| compound | space group | system | functional | remark | absolute Seebeck coefficient S(T = 600 K) at doping level N = 1e+18 cm⁻³ [μV/K] | absolute Seebeck coefficient S(T = 600 K) at doping level N = 1e+19 cm⁻³ [μV/K] | absolute Seebeck coefficient S(T = 600 K) at doping level N = 1e+20 cm⁻³ [μV/K] | absolute Seebeck coefficient S(T = 600 K) at doping level N = 1e+21 cm⁻³ [μV/K] |
|---|---|---|---|---|---|---|---|---|
| AgBiMo4O14 | I4 | holes | r2SCAN with spin–orbit coupling | The holes are so heavy that they may hop rather than move in bands, which the calculation assumes | 760 | 562 | 362 | 153 |
| Ho2O2S | P-3m1 | electrons | r2SCAN with spin–orbit coupling | - | -592 | -395 | -206 | -76 |
| WS2 | P-6m2 | electrons | HSE06 with spin–orbit coupling | - | -692 | -494 | -301 | -128 |
| barium dodecahydro-closo-dodecaborate | P31c | p-type transport | r2SCAN with spin–orbit coupling | The holes are so heavy that they may hop rather than move in bands, which the calculation assumes | 852 | 654 | 456 | 257 |